Crystal, System, Method, Remark, Net s spin on the atom (in its PAW sphere) [electrons], Net p spin on the atom (in its PAW sphere) [electrons], Net d spin on the atom (in its PAW sphere) [electrons]
low-density non-crystalline InGaZnO4 (mass density 5.24 g/cm³), "Zn atom (neighbours O at 1.91, 1.95 and 2.13 Å; H at 1.68 Å; nearest metal Zn at 2.85 Å; 1.68 Å from the defect) at an O vacancy holding one H (charge 0; as H on metal; the missing O was bonded to 1 In and 2 Zn; nearest metals Zn at 1.6 Å, Zn at 2.0 Å, In at 2.1 Å, Zn at 3.8 Å and In at 4.0 Å)", LAK on r²SCAN geometries, a learned potential made the glass; it may ionize in a larger cell; this form is never the stable one in HSE06, 0.020, 0.020, 0.004